First-principles data

crystal & space group & theory & remark & E$_{mix}$ (ref. In$_2$GaAlP$_4$ and In$_2$GaAlSb$_4$, both I$\bar{4}$) [meV per atom] \\
\hline
In2GaAlSb2P2 & P1 & PBEsol+D3(BJ) & doubtful: it includes the strain energy of another functional's geometry & 21.62 \\